Computed values

| crystal | symmetry | theory | calculated E_gap [eV] |
|---|---|---|---|
| HfNbAsP | P-6m2 | OFR2 | 0.00 |